Simulation summary

## CsSnClI2 [Pmmm]
PET-OMAD-S (machine-learned potential) results
volume: 40.5 Å³ per atom

## AgCo2Sn [F-43m]
DFT-PBE results
volume: 15.2 Å³ per atom